Calculated properties

orthorhombic SrCu (Cmcm)
functional: SevenNet-0 (machine-learned potential)
lowest optical phonon frequency at Γ (imaginary shown as negative): 78.92 cm⁻¹

Li2ThBr6 (P-31m)
functional: rVV10
remark: doubtful
hole conductivity effective mass (directional harmonic mean): 1.079 m_e